Computed values

monoclinic magnesium nickel titanium nitride (Mg2NiTi5N8) in C2/m by r²SCAN -> formation energy -1.49 eV/atom
hexagonal barium boride (Ba3B2) in P6_3/mcm by r²SCAN -> formation energy -0.09 eV/atom
triclinic CdBr3Cl2 in P-1 by r2SCAN+rVV10 -> formation energy -0.64 eV/atom
RbNdNb2O6 in P1, no spin by r²SCAN -> formation energy -2.88 eV/atom
Co4Ni8Zn3Ga in Pm-3m by r²SCAN -> formation energy -0.08 eV/atom
monoclinic ZnGeSb2 in P2_1/m by r2SCAN+rVV10 -> formation energy 0.01 eV/atom
orthorhombic neodymium ruthenium oxide (NdRu2O5) in Pnma by r²SCAN -> formation energy -1.90 eV/atom
hexagonal La-Ag-Al compound La3Ag3Al2 in P-62m by r²SCAN -> formation energy -0.29 eV/atom
triclinic copper iron ruthenium oxide (Cu12Fe17RuO40) in P-1 by r²SCAN -> formation energy -1.31 eV/atom
monoclinic lanthanum magnesium platinum selenide (La2MgPtSe5) in P2_1 by r2SCAN+rVV10 -> formation energy -1.64 eV/atom
cubic yttrium niobium carbide (YNb3C3) in Pm-3m by r²SCAN -> formation energy -0.24 eV/atom
orthorhombic calcium zinc zirconium sulfide (Ca2ZnZrS5) in Pnma, spin polarisation off by r²SCAN -> formation energy -1.86 eV/atom
hexagonal Zr-Ti-W-Mn compound ZrTiWMn3 in P6_3mc by r²SCAN -> formation energy -0.07 eV/atom
orthorhombic ZnGeSiO5 in Pnma by r²SCAN -> formation energy -2.17 eV/atom
Na2LiVO4 in P-1 by r²SCAN -> formation energy -2.37 eV/atom
hexagonal ZnSi2O5 in P6/mmm by r²SCAN -> formation energy -2.41 eV/atom
CrNiSi in Pnma by r²SCAN -> formation energy -0.42 eV/atom
LiCa6Ni5N6 in P2/m by PBEsol -> formation energy -0.74 eV/atom
orthorhombic cobalt silver germanide (CoAgGe) in Pnma by r²SCAN -> formation energy 0.16 eV/atom
rhombohedral TeO3 in R-3c by SCAN -> formation energy -0.95 eV/atom; vs measured: formation enthalpy -348 kJ/mol (298 K)
monoclinic BaZnSbTe4 in C2 by r²SCAN -> formation energy -0.77 eV/atom
monoclinic Ni3GeO5 in C2/m by r2SCAN+U -> formation energy -1.44 eV/atom
Sn2GeAs4 in P-42m by r2SCAN+rVV10 -> formation energy -0.04 eV/atom
trigonal Mg-Cr-Bi compound Mg2CrBi in P-3m1 by r2SCAN+rVV10 -> formation energy -0.11 eV/atom
orthorhombic scandium telluride (Sc2Te3) in Pbcn, spin polarisation off by r2SCAN+rVV10 -> formation energy -1.36 eV/atom
triclinic zirconium tin germanide (ZrSnGe) in P-1 by r²SCAN -> formation energy -0.49 eV/atom
orthorhombic ClF3 in Cmc2_1 by rev-vdW-DF2 -> formation energy -0.72 eV/atom
hexagonal manganese ruthenium tin germanide (Mn3Ru3Sn2Ge) in P-62m by r²SCAN -> formation energy -0.17 eV/atom
tetragonal Ba2Nd2Cu2Ti2O11 in P4/mmm by r²SCAN -> formation energy -2.92 eV/atom
monoclinic sodium silver iron sulfide (NaAg2Fe5S9) in P2_1 by r²SCAN -> formation energy -0.56 eV/atom
triclinic bismuth copper indium oxide (Bi2CuInO6) in P1 by r2SCAN+rVV10 -> formation energy -1.25 eV/atom
monoclinic Ba3Sb2P4 in P2_1/c by r²SCAN -> formation energy -0.93 eV/atom